Crystal  Space group  System  Functional  Remark  Result
gas-phase ion-pair formation e⁻ + MnCp(CO)(NCMe) → Mn(CO)(NCMe)⁺ (rearranged) + Cp⁻ + e⁻  -  NCMe: acetonitrile  ωB97M-V//ωB97X-D3(BJ)  not checked against measurements; a ground state's spin is unsure  thermodynamic threshold energy at 0 K 6.60 eV
the fourth transition state in the aqueous cleavage of the Si-N bond of SiF2-NH in the ring SiF2NH(SiH2NH)3 (a cluster model of silicon nitride) by water (helped by H3PO4)  -  3 further explicit waters, etchant at 1 mol/L, associative path; at this point: H transfer  ωB97M-V/SMD//B3LYP-D4  -  Wiberg bond index of the Si–N bond to the leaving group 0.47; IAO atomic charge at the Si centre 1.84 e; IAO charge on the leaving N -0.94 e
PH3 on bare silicon(111), (2×2) with adatoms and rest atoms  -  intact molecule, surface coverage 0.65 nm^-2  r²SCAN+rVV10  this method missed its lab check; the gap nearly closes, so it's sensitive to the cell and method  adsorption energy, defined as E(adsorbate/surface) − E(surface) − E(free adsorbate) -0.61 eV
monoclinic HfO2  P21/c  Rh on Hf's site, charge 0, spin 1/2, about C1 symmetry, nucleus: O with 3 Hf at 2.15 to 2.30 Å and 1 Rh at 2.17 Å, 2.17 Å from the atom with the most spin  r²SCAN on HSE06 geometries  -  ¹⁷O quadrupole coupling constant -3.63 MHz; spin-up minus spin-down electron count in the atom's Voronoi cell 0.011 electrons
the aqueous cleavage of the Si-O bond of Si-OH at a corner of the cage Si4O6, whose other corners bear H (a cluster model of SiO2) by HF  -  3 further explicit waters, etchant at 1 mol/L, associative path  r²SCAN-D4/SMD//B3LYP-D4  this method missed its lab check  activation free energy at 25 °C (largest rise from the reactants or any earlier minimum) 39.7 kJ/mol; log10 of the Eyring rate constant per bond (s⁻¹) at 25 °C and 1 M etchant 5.8
hydrogen interstitial defect in a-In-Si-O, In/Si = 14/1  -  number of atoms: 152, sample index: 2  HSE06 + transition-state theory with r²SCAN prefactors  a learned potential made the glass; the activation energy is too high, to judge by measurements on In-Ga-Zn oxides  log10(D [cm²/s]) (q = +1, T = 100 °C) -16.7; log10(D [cm²/s]) (q = +1, T = 200 °C) -13.6; log10(D [cm²/s]) (q = +1, T = 300 °C) -11.6; log10(D [cm²/s]) (q = +1, T = 400 °C) -10.1
Al2SbAs  P-4m2  Cd on Al's site, an ordered alloy, in the growth that favours it most, with chemical potentials relative to the elements of 0 eV for Cd and -0.32 eV for Al  r²SCAN+rVV10 with HSE06 band edges  not checked against measurements  formation energy in the -1 charge state with the Fermi level at the valence band maximum 1.34 eV; midgap formation energy 0.68 eV
a shorted capacitor of polar (Pca21) HfO2 (111) between Ru(0001) electrodes  -  6 cation planes thick, hcp Ru strained to fit the film, abrupt single-domain model, polarization counted from cubic fluorite, with 1/2 H added for each outermost cation at its top interface, polarized toward the top interface, at the interface that the polarization points toward  r²SCAN+rVV10  not checked against measurements  area-normalised count of contacts from film hafnium to electrode ruthenium 31.2 per nm²; d_min(Hf_film–Ru_electrode) 3.02 Å; mean interfacial bond length between film Hf and electrode Ru 3.44 Å
SiHOCH(CH3)2 adsorbed on Ti5Si3(0001) exposing both Si and Ti atoms  -  -  r²SCAN+rVV10//rev-vdW-DF2  the same calculation in rev-vdW-DF2 missed its lab check; run without spin, with rev-vdW-DF2's change with spin added; the program warned about an electronic state  formation energy ΔEf with respect to gaseous CH4, H2O, SiH4 and H2 -0.41 eV
β-Si3N4  -  substitutional Hg on the Si site (Hg_Si), charge -3, spin 1/2, about Cs symmetry, nucleus: N with 3 Si at 1.74 to 1.76 Å, 3.15 Å from the atom with the most spin  hybrid DFT (HSE06)  this charge is never the stable one  ¹⁴N HFC principal value Aii (lowest in magnitude) 4.24 MHz; principal component of A(¹⁴N) with the second-largest magnitude 4.29 MHz; principal ¹⁴N hyperfine coupling constant of largest magnitude 10.4 MHz; core-polarization correction to the ¹⁴N Fermi-contact hyperfine coupling -1.88 MHz
amorphous In-Ga-Zn oxide (In:Ga:Zn = 2:3:1)  -  O atom (bonded to 1 In, 1 Ga and 1 Zn; 3.46 Å from the defect) at an O vacancy (charge 0; the missing O was bonded to 2 Ga and 1 Zn; nearest metals Ga at 1.5 Å, Zn at 1.8 Å, In at 2.5 Å, Ga at 3.0 Å and Zn at 3.2 Å)  LAK on r²SCAN geometries  such values missed their lab check; a learned potential made the glass; the sign means little, as η is near 1  NQCC C_Q for ¹⁷O -2.98 MHz
TaC  Fm-3m  I at a vacancy trap on the Ta sublattice, I neighboring 6 C, incl. Ta vacancy formation, μ_I from HI with H2 as product, μ_Ta from pure Ta  r²SCAN+rVV10 on rescaled r²SCAN geometries  not checked against measurements  dissolution energy neglecting zero-point vibrations 10.14 eV; E_sol incl. r2SCAN ZPE 10.16 eV
As2Se3 in non-crystalline form  -  one triplet O2 molecule  PBE0-D3(BJ) on r²SCAN+rVV10 geometries  not checked against measurements; a learned potential made the glass; the search can miss sites where the gas takes an electron or reacts; in some cells a lower path may be missing, or the top is approximate, as no saddle converged, or what the saddle joins is unconfirmed, or the barrier is only a lower bound for its path, or one of the path's saddles is unconfirmed, so the barrier may be too low  permeation energy barrier ΔE_perm (top of the easiest pathway through the glass, with the free gas as zero), median value for 5 cells 0.79 eV; 5-cell median of the bottleneck energy on the easiest diffusion path through the glass, relative to the most stable site 0.86 eV
H loss from adsorbed CH3CH2OH to give CH3CH2O* and H* on Mo(110) after preadsorption of 2.3 C5H5 per nm²  -  lateral cell area: 1.75 nm²  r²SCAN+rVV10//rev-vdW-DF2  not checked against measurements  reaction energy with each species adsorbed separately -1.71 eV
NbAl3  I4/mmm  substitutional Ru on the Nb site (Ru_Nb)  PBEsol on r²SCAN geometries  not checked against measurements  heat of solution of ruthenium (references: bulk Ru and bulk Nb) 0.64 eV
reaction Hf(CH2)(CH3)Cp2* → Hf(CH3)Cp2* + CH2* on Hf/N-terminated HfN(100)  -  -  r²SCAN+rVV10//rev-vdW-DF2  the same calculation in rev-vdW-DF2 missed its lab check  intrinsic activation energy of the surface step, from the adsorbed reactant 1.05 eV